First-principles data

r2SCAN meta-GGA predicts that YAgSb2 (P4/nmm) (remark: metallic, and in good metals electrons carry most of the heat) has an electronic contribution to the thermal conductivity at 300 K (Wiedemann–Franz law) of 30 W/mK, a ratio of bulk to shear moduli (K/G) of 2.17, a speed of longitudinal sound waves of 3.91 km s⁻¹, a sound velocity vT (shear mode) of 2.09 km s⁻¹, a vm of 2.34 km s⁻¹, a characteristic Debye temperature Θ of 239 K and a theoretical minimum κL of 0.53 W/mK. r2SCAN meta-GGA predicts that YPdAl4Ge2 (R-3m) (remark: metallic, and in good metals electrons carry most of the heat) has an electronic contribution to the thermal conductivity at 300 K (Wiedemann–Franz law) of 39 W/mK, a ratio of bulk to shear moduli (K/G) of 1.65, a speed of longitudinal sound waves of 5.88 km s⁻¹, a sound velocity vT (shear mode) of 3.41 km s⁻¹, a vm of 3.78 km s⁻¹, a characteristic Debye temperature Θ of 419 K and a theoretical minimum κL of 0.98 W/mK. r2SCAN meta-GGA predicts that antiperovskite Ni3InN (remark: metallic, and in good metals electrons carry most of the heat) has an electronic contribution to the thermal conductivity at 300 K (Wiedemann–Franz law) of 29 W/mK, a ratio of bulk to shear moduli (K/G) of 2.81, a speed of longitudinal sound waves of 5.78 km s⁻¹, a sound velocity vT (shear mode) of 2.84 km s⁻¹, a vm of 3.19 km s⁻¹, a characteristic Debye temperature Θ of 423 K and a theoretical minimum κL of 1.3 W/mK. r2SCAN meta-GGA gives BaMgIn2Ge (Imm2) (remark: metallic, and in good metals electrons carry most of the heat) a κe at 300 K (Wiedemann–Franz, PBEsol) of 8.8 W/mK, a ratio of bulk to shear moduli (K/G) of 1.75, a speed of longitudinal sound waves of 3.68 km s⁻¹, a sound velocity vT (shear mode) of 2.09 km s⁻¹, a vm of 2.33 km s⁻¹, a characteristic Debye temperature Θ of 229 K and a theoretical minimum κL of 0.48 W/mK. r2SCAN meta-GGA predicts that MgRhPdZn (F-43m) (remark: metallic, and in good metals electrons carry most of the heat) has an electronic contribution to the thermal conductivity at 300 K (Wiedemann–Franz law) of 150 W/mK, a ratio of bulk to shear moduli (K/G) of 2.19, a speed of longitudinal sound waves of 5.20 km s⁻¹, a sound velocity vT (shear mode) of 2.77 km s⁻¹, a vm of 3.10 km s⁻¹, a characteristic Debye temperature Θ of 381 K and a theoretical minimum κL of 1.0 W/mK. r2SCAN meta-GGA predicts that Ti3NbIr2 (Cmmm) (remark: metallic, and in good metals electrons carry most of the heat) has an electronic contribution to the thermal conductivity at 300 K (Wiedemann–Franz law) of 41 W/mK, a ratio of bulk to shear moduli (K/G) of 2.16, a speed of longitudinal sound waves of 5.49 km s⁻¹, a sound velocity vT (shear mode) of 2.93 km s⁻¹, a vm of 3.28 km s⁻¹, a characteristic Debye temperature Θ of 393 K and a theoretical minimum κL of 1.0 W/mK. r2SCAN meta-GGA gives Co3Ni (Pm-3m) (remark: metallic, and in good metals electrons carry most of the heat) a κe at 300 K (Wiedemann–Franz, PBEsol) of 370 W/mK, a ratio of bulk to shear moduli (K/G) of 2.48, a speed of longitudinal sound waves of 5.99 km s⁻¹, a sound velocity vT (shear mode) of 3.07 km s⁻¹, a vm of 3.44 km s⁻¹, a characteristic Debye temperature Θ of 465 K and a theoretical minimum κL of 1.4 W/mK. r2SCAN meta-GGA predicts that SrCa2Au3 (P4/mmm) (remark: metallic, and in good metals electrons carry most of the heat) has an electronic contribution to the thermal conductivity at 300 K (Wiedemann–Franz law) of 55 W/mK, a ratio of bulk to shear moduli (K/G) of 2.43, a speed of longitudinal sound waves of 3.07 km s⁻¹, a sound velocity vT (shear mode) of 1.58 km s⁻¹, a vm of 1.77 km s⁻¹, a characteristic Debye temperature Θ of 181 K and a theoretical minimum κL of 0.41 W/mK. r2SCAN meta-GGA predicts that MgIn3 (Pm-3m) (remark: metallic, and in good metals electrons carry most of the heat) has an electronic contribution to the thermal conductivity at 300 K (Wiedemann–Franz law) of 88 W/mK, a ratio of bulk to shear moduli (K/G) of 4.00, a speed of longitudinal sound waves of 3.11 km s⁻¹, a sound velocity vT (shear mode) of 1.34 km s⁻¹, a vm of 1.52 km s⁻¹, a characteristic Debye temperature Θ of 156 K and a theoretical minimum κL of 0.38 W/mK. r2SCAN meta-GGA gives B2 RhZn (remark: metallic, and in good metals electrons carry most of the heat) an electronic contribution to the thermal conductivity at 300 K (Wiedemann–Franz law) of 160 W/mK, a ratio of bulk to shear moduli (K/G) of 2.35, a speed of longitudinal sound waves of 5.41 km s⁻¹, a sound velocity vT (shear mode) of 2.82 km s⁻¹, a vm of 3.16 km s⁻¹, a characteristic Debye temperature Θ of 397 K and a theoretical minimum κL of 1.1 W/mK. r2SCAN meta-GGA gives Zr2V3Ir (R-3m) (remark: metallic, and in good metals electrons carry most of the heat) an electronic contribution to the thermal conductivity at 300 K (Wiedemann–Franz law) of 38 W/mK, a ratio of bulk to shear moduli (K/G) of 2.49, a speed of longitudinal sound waves of 5.71 km s⁻¹, a sound velocity vT (shear mode) of 2.92 km s⁻¹, a vm of 3.27 km s⁻¹, a characteristic Debye temperature Θ of 382 K and a theoretical minimum κL of 0.99 W/mK. r2SCAN meta-GGA gives LaCu4P3 (P4/nmm) (remark: metallic, and in good metals electrons carry most of the heat) an electronic contribution to the thermal conductivity at 300 K (Wiedemann–Franz law) of 24 W/mK, a ratio of bulk to shear moduli (K/G) of 1.96, a speed of longitudinal sound waves of 5.43 km s⁻¹, a sound velocity vT (shear mode) of 2.99 km s⁻¹, a vm of 3.34 km s⁻¹, a characteristic Debye temperature Θ of 400 K and a theoretical minimum κL of 1.0 W/mK. r2SCAN meta-GGA predicts that nickel nitride (P6322) (remark: metallic, and in good metals electrons carry most of the heat) has an electronic contribution to the thermal conductivity at 300 K (Wiedemann–Franz law) of 26 W/mK, a ratio of bulk to shear moduli (K/G) of 2.80, a speed of longitudinal sound waves of 6.32 km s⁻¹, a sound velocity vT (shear mode) of 3.11 km s⁻¹, a vm of 3.49 km s⁻¹, a characteristic Debye temperature Θ of 489 K and a theoretical minimum κL of 1.5 W/mK. r2SCAN meta-GGA gives RhZn2In (I-4m2) (remark: metallic, and in good metals electrons carry most of the heat) an electronic contribution to the thermal conductivity at 300 K (Wiedemann–Franz law) of 29 W/mK, a ratio of bulk to shear moduli (K/G) of 2.56, a speed of longitudinal sound waves of 4.65 km s⁻¹, a sound velocity vT (shear mode) of 2.36 km s⁻¹, a vm of 2.64 km s⁻¹, a characteristic Debye temperature Θ of 317 K and a theoretical minimum κL of 0.84 W/mK. r2SCAN meta-GGA predicts that Hf2AlC MAX phase (P63/mmc) (remark: metallic, and in good metals electrons carry most of the heat) has an electronic contribution to the thermal conductivity at 300 K (Wiedemann–Franz law) of 47 W/mK, a ratio of bulk to shear moduli (K/G) of 1.27, a speed of longitudinal sound waves of 5.46 km s⁻¹, a sound velocity vT (shear mode) of 3.39 km s⁻¹, a vm of 3.73 km s⁻¹, a characteristic Debye temperature Θ of 436 K and a theoretical minimum κL of 1.0 W/mK. r2SCAN meta-GGA predicts that Ti2NiIrCu2Al2 (P-4m2) (remark: metallic, and in good metals electrons carry most of the heat) has an electronic contribution to the thermal conductivity at 300 K (Wiedemann–Franz law) of 12 W/mK, a ratio of bulk to shear moduli (K/G) of 2.86, a speed of longitudinal sound waves of 5.67 km s⁻¹, a sound velocity vT (shear mode) of 2.77 km s⁻¹, a vm of 3.11 km s⁻¹, a characteristic Debye temperature Θ of 389 K and a theoretical minimum κL of 1.1 W/mK. r2SCAN meta-GGA gives YNi2Zn3 (P6/mmm) (remark: metallic, and in good metals electrons carry most of the heat) an electronic contribution to the thermal conductivity at 300 K (Wiedemann–Franz law) of 57 W/mK, a ratio of bulk to shear moduli (K/G) of 2.18, a speed of longitudinal sound waves of 5.10 km s⁻¹, a sound velocity vT (shear mode) of 2.72 km s⁻¹, a vm of 3.04 km s⁻¹, a characteristic Debye temperature Θ of 366 K and a theoretical minimum κL of 0.96 W/mK. r2SCAN meta-GGA gives HfZnIn (P63/mmc) (remark: metallic, and in good metals electrons carry most of the heat) an electronic contribution to the thermal conductivity at 300 K (Wiedemann–Franz law) of 27 W/mK, a ratio of bulk to shear moduli (K/G) of 1.66, a speed of longitudinal sound waves of 4.36 km s⁻¹, a sound velocity vT (shear mode) of 2.52 km s⁻¹, a vm of 2.80 km s⁻¹, a characteristic Debye temperature Θ of 312 K and a theoretical minimum κL of 0.74 W/mK. r2SCAN meta-GGA predicts that SrCuIn3 (I4mm) (remark: metallic, and in good metals electrons carry most of the heat) has an electronic contribution to the thermal conductivity at 300 K (Wiedemann–Franz law) of 59 W/mK, a ratio of bulk to shear moduli (K/G) of 2.00, a speed of longitudinal sound waves of 3.66 km s⁻¹, a sound velocity vT (shear mode) of 2.00 km s⁻¹, a vm of 2.23 km s⁻¹, a characteristic Debye temperature Θ of 228 K and a theoretical minimum κL of 0.50 W/mK. r2SCAN meta-GGA predicts that ScRhPdPt (Pmmm) (remark: metallic, and in good metals electrons carry most of the heat) has an electronic contribution to the thermal conductivity at 300 K (Wiedemann–Franz law) of 43 W/mK, a ratio of bulk to shear moduli (K/G) of 2.30, a speed of longitudinal sound waves of 5.02 km s⁻¹, a sound velocity vT (shear mode) of 2.63 km s⁻¹, a vm of 2.94 km s⁻¹, a characteristic Debye temperature Θ of 352 K and a theoretical minimum κL of 0.92 W/mK. r2SCAN meta-GGA gives Pt2PdGa (P4/mmm) (remark: metallic, and in good metals electrons carry most of the heat) an electronic contribution to the thermal conductivity at 300 K (Wiedemann–Franz law) of 140 W/mK, a ratio of bulk to shear moduli (K/G) of 3.30, a speed of longitudinal sound waves of 4.39 km s⁻¹, a sound velocity vT (shear mode) of 2.04 km s⁻¹, a vm of 2.30 km s⁻¹, a characteristic Debye temperature Θ of 278 K and a theoretical minimum κL of 0.78 W/mK. r2SCAN meta-GGA gives Zr4SiN2 (Cmcm) (remark: metallic, and in good metals electrons carry most of the heat) an electronic contribution to the thermal conductivity at 300 K (Wiedemann–Franz law) of 11 W/mK, a ratio of bulk to shear moduli (K/G) of 1.82, a speed of longitudinal sound waves of 7.01 km s⁻¹, a sound velocity vT (shear mode) of 3.94 km s⁻¹, a vm of 4.39 km s⁻¹, a characteristic Debye temperature Θ of 526 K and a theoretical minimum κL of 1.3 W/mK. r2SCAN+rVV10 gives BaLaPd2Sb2 (P-3m1) (remark: metallic, and in good metals electrons carry most of the heat) a κe at 300 K (Wiedemann–Franz, r2SCAN) of 28 W/mK, a ratio of bulk to shear moduli (K/G) of 2.45, a speed of longitudinal sound waves of 3.86 km s⁻¹, a sound velocity vT (shear mode) of 1.98 km s⁻¹, a vm of 2.22 km s⁻¹, a characteristic Debye temperature Θ of 219 K and a theoretical minimum κL of 0.48 W/mK. r2SCAN meta-GGA predicts that Mg2AuZn3 (R-3m) (remark: metallic, and in good metals electrons carry most of the heat) has an electronic contribution to the thermal conductivity at 300 K (Wiedemann–Franz law) of 77 W/mK, a ratio of bulk to shear moduli (K/G) of 1.73, a speed of longitudinal sound waves of 4.63 km s⁻¹, a sound velocity vT (shear mode) of 2.65 km s⁻¹, a vm of 2.94 km s⁻¹, a characteristic Debye temperature Θ of 343 K and a theoretical minimum κL of 0.85 W/mK.